crystal & symmetry & system & functional & remark & result \\
\hline
MgZn2CdSSeTe2 & P1, triclinic & - & MACE-MPA-0+D3(BJ) (machine-learned potential) & - & v$_t$ (polycrystal) 1.898 km s⁻¹; Debye temperature Θ$_D$ from the average sound velocity 211.9 K \\
InGa$_4$P$_2$Sb$_3$ & R3m & neutral Ga vacancy defect (VGa) (site 1 of 4), 30-atom cell, from the pure elements & MS0 & doubtful: it includes the strain energy of another functional's geometry & formation energy 1.97 eV \\
Y$_3$Pd$_2$ & R-3 & Zr dopant on an Y site (ZrY) (10-fold site), 1 in 18 & DFT (r2SCAN) & - & unit-cell parameter a 8.714 Å; lattice parameter c 16.61 Å; average distance from the dopant site to its 10 nearest neighbors 3.115 Å; ΔV$_{atom}$/V$_{atom}$ -1.041 % \\
ferroelectric cesium dihydrogen arsenate & - & - & DFT (LDA) & - & calculated largest energy gap near the Fermi level 4.082 eV; calculated electronic gap between occupied and empty levels 4.082 eV \\
InAl$_2$P$_2$Sb & Imm2 & - & DFT-PBEsol & - & atomic volume 24.6 Å^3/atom \\
Mo$_3$MnGa$_2$C$_2$(11-20) surface & P3m1 & 4.5 Å film & hybrid DFT (HSE06) & doubtful: it includes the strain energy of another functional's geometry & surface energy 2.10 J/m² \\
half-Heusler ZrPdGe & F-43m & (110) surface, 10.8 Å film & HISS & - & conduction band minimum below the vacuum level 3.87 eV \\
Ti$_2$VC(11-20) surface & P6$_3$/mmc & 4.4 Å film & hybrid DFT (HSE06) & - & work function φ 3.34 eV \\